First-principles data

At the DFT-PBEsol level, a neutral Alᵢ center in AgGaAl₅ in P4/mmm (28-atom simulation cell, with respect to the elemental phases) shows an energy of formation of -0.22 eV.

At the DFT-r2SCAN level, a neutral Va_Sb center in a sheet of SbAsO₃ (supercell of 30 atoms) shows a cell spin magnetic moment of 1 μ_B and a maximum atom-resolved spin moment of 0.232 μ_B.

At the HSE06+D3 level, ordered WSSe₀.₅Te₀.₅ in Cm shows an a-axis length of 27.04 Å, a length of lattice vector b of 3.259 Å, a unit cell dimension c of 5.619 Å, a mass density of 8.746 g/cm³, an avg. NN distance rNN of 2.463 Å and a lattice parameter β (conventional cell) of 101.7 degrees.

According to DFT-HSE06, an As_N center (7-fold site) in Li₄Ca₂MgSi₂N₆ in C2/m (As doping level: 5.56%) has an a-axis length of 5.968 Å, a length of lattice vector b of 9.998 Å, a unit cell dimension c of 5.680 Å, a mean shortest interatomic distance from the doping site of 2.258 Å and a per-atom volume change ΔV/V0 of 5.845 %.

According to r2SCAN+SOC, the (010) surface of Pd13Si2 in P-1 (12.0 Å film) has an E_vac − EF of 4.71 eV.

At the r2SCANh level, cubic boron monoarsenide shows an absorption edge at α = 10 μm⁻¹ of 3.952 eV, an optical reflectivity at a wavelength of 589 nm of 26.30 %, a refractive index n (λ = 589 nm) of 3.105, an optical extinction coefficient at a wavelength of 589 nm of 0.000, a refractive index n (λ = 193 nm) of 5.162 and an optical extinction coefficient at a wavelength of 193 nm of 3.819. Measurements on BAs (F-43m) find a refractive index of 3.29 (zincblende, 298 K).

At the HSE03 level, Pb₆S₅(110) surface in C2/m (film 11.8 angstroms in thickness) shows a calculated E_gap of 0.00 eV.

At the PET-OMAD-S (machine-learned potential) level, a neutral Mg vacancy (next to 6 La, 6 Mg and 2 Sr) in SrMg6La5 in C2/m (24-atom cell, from the pure elements) shows an energy of formation of 0.72 eV.

According to DFT-HSE06, BaAg₂BSe₄(100) surface in I4̄2m (film 6.8 angstroms in thickness) has a calculated E_gap of 0.00 eV.

According to r2SCAN+D3(BJ), In₃GaAl₂As₂P₄ in Cm (remark: doubtful: it includes the strain energy of another functional's geometry) has a ΔE_mix vs. Cm In₃GaAl₂As₆ and Cm In₃GaAl₂P₆ of -0.136 meV per atom.

According to PET-OMAD-S (machine-learned potential), CuAl₄ in R3̄m has a K0 of 80 GPa.

At the r2SCAN+SOC level, a Bi_Ge center (3-fold site) in La₃Co₂Ge₄ in C2/m (on 1 of 12 sublattice sites) shows a near-Fermi-level density of states (DOS, window half-width ≈ 0.4 eV) of 0.650 states/eV per atom.